1. amorphous indium gallium oxide with an atomic In:Ga ratio of 3:1, O atom (bonded to 3 In at 2.04 to 2.12 Å), undefected host, quenched structure no. 3: LAK on r2SCAN geometries (remark: such values missed their lab check; a learned potential made the glass) ¹⁷O C_Q 3.81 MHz
2. cobalt disilicide (CoSi₂) (space group Fm-3m), vacancy-assisted Na migration, replacing silicon, with a silicon-site vacancy as its partner: RPBE on r2SCAN geometries (remark: not checked against measurements; activation energies built on it missed their lab check) migration barrier in all three dimensions 2.48 eV, highest transition-state energy among the impurity hops, referenced to the ground-state impurity–vacancy complex 2.53 eV
3. Si(001)-(2×1)-H surface, reaction AsH3(g) + H* → AsH2* + H2(g) (exchange with a surface group; the two bonds swap partners) at a surface Ge atom next to Si, 2.36 nm² supercell: RPBE//r2SCAN+rVV10 (remark: not checked against measurements) pre-reaction adsorption energy, negative when bound 0.17 eV, reaction energy after desorption of the gaseous product, relative to the separated reactants -0.27 eV, energy of reaction from isolated reactants to adsorbed products, before any product desorbs -0.26 eV, ΔE_des of the gaseous product -0.01 eV
4. amorphous indium gallium zinc oxide with an atomic ratio of In:Ga:Zn = 2:2:1, hydroxyl's O at interstitial H (charge +1): r2SCAN with a full core hole (remark: such values missed their lab check; a learned potential made the glass; some sites include a lasting rearrangement of the glass) first-moment (centroid) shift ΔE of the O K-edge absorption versus the same atom in the defect-free host, mean for 16 sites 0.90 eV, O K-edge XAS center-of-mass shift relative to the same atom with no defect (bottom of the range over 16 sites) 0.62 eV, O K-edge XANES centroid shift vs. the same atom without the defect (max of 16 sites) 1.29 eV, variability (1 SD) of the shift in the intensity-weighted mean energy of the O K-edge absorption across 16 sites 0.20 eV, ⟨ΔE_centroid⟩ (O K-edge XAS, same atom with defect minus without, mean over the 3 sites bonded to 1 Ga and 1 Zn) 0.77 eV, ⟨ΔE_centroid⟩ (O K-edge XAS, same atom with defect minus without, mean over the 3 sites bonded to 1 In and 1 Ga) 1.12 eV
5. BCl₃ adsorbed on a bare InP(110) slab, molecular adsorbate, areal density 0.68 nm⁻²: ωB97M-V//r2SCAN+rVV10 (remark: the same calculation in r2SCAN+rVV10 missed its lab check) adsorption energy, defined as E(adsorbate/surface) − E(surface) − E(free adsorbate) -1.50 eV
6. amorphous SiO2 with 4.1 Si-CH3 per nm², C atom (in C3H6O; bonded to 3 H and C; one of 2 alike) of reacted acetone (turned into C4H9O (with CH3 from the slab, on Si)), coverage 0.69 per nm²: r2SCAN on r2SCAN+rVV10 geometries (remark: one small patch, and a learned potential made the glass; other products may be lower) Bader atomic charge q(C) in the electronic ground state 0.03 e, Bader charge of C with the core hole (hole charge included) -1.10 e, change in adsorbate Bader electron population from the ground state to the core-hole state (overestimates electron transfer) 0.21, range (max − min) of C 1s shifts over like atoms in the initial-state approximation 0.18 eV
7. clean NiSi(010) (Pnma setting, b the shortest axis), N atom (bonded to 2 H and N) of intact adsorbed N2H4, areal coverage of 0.89 per square nanometer: PBEsol ΔSCF on r2SCAN+rVV10 geometries (remark: not checked against measurements; the thin slab distorts; the surface is metastable, as it has a lower form; at best metastable, as a reacted form is lower) E_B(N 1s) + Φ(adsorbate-free surface) − E_B(N 1s, N bonded to 2 H and N in N₂H₄ gas) -1.29 eV
8. w-AlN with 12.5% of the cation sites occupied by Mg and 12.5% by Zr (dopants filling adjacent c-planes in sequence), supercell of Al₃₆Mg₆Zr₆N₄₈, σ_ij = 0 for all components: HSE06 (remark: this method missed its lab check) calculated band gap (counting any defect levels) 3.29 eV